Formula; System; Method; Remark; Binding energy of the C 1s photoemission line (zero at the Fermi level, calibrated using one measured line) [eV]
clean (100)-oriented TiN surface; "C atom (bonded to 3 H and C; one of 2 alike) of intact adsorbed acetylacetone (enol), coverage 0.86 per nm²"; r2SCAN ΔSCF on r2SCAN+rVV10 geometries; "its lab check passed, but had no case like this; the hole is probably overscreened in this small cell"; 285.34